First-principles data

We ran r²SCAN+rVV10//rev-vdW-DF2 on an acac adlayer on the Al-terminated (10-11) surface of Ni2Al3 (1.21 nm² cell, acac: acetylacetonate) (remark: not checked against measurements; the surface itself rearranges; a forced packing, past saturation) and found that its adlayer formation energy per adsorbate at 5.0 nm⁻², from CH4(g), H2O(g) and H2(g) is 4.87 eV.